OH-terminated α-cristobalite SiO₂(101) bearing 4.9 single Si–OH groups per square nanometer, C atom (in C8H23HfN4; bonded to 3 H and N; C-N 1.45 Å; one of 2 alike) of the adsorbed product of the step O-Hf(NEtMe)3* + Me2NNH2 → O-Hf(NEtMe)2(NHNMe2)* + HNEtMe (earlier: Hf(NEtMe)4 binds at O-H and loses NEtMe as HNEtMe), surface coverage 0.61 nm⁻² / r2SCAN ΔSCF on r2SCAN+rVV10 geometries (remark: not checked against measurements; the product may have lower forms) / core-level C 1s binding-energy shift (relative to C bonded to 3 H and N in gaseous Me2NNH2) -0.62 eV / initial-state part of the C 1s shift (relative to C bonded to 3 H and N in gaseous Me2NNH2) 0.37 eV / final-state (screening) part of the C 1s shift (relative to C bonded to 3 H and N in gaseous Me2NNH2) -0.99 eV